r²SCAN+rVV10 gives Ga2BN2P (space group Imm2) a computed smallest direct gap of 1.666 eV.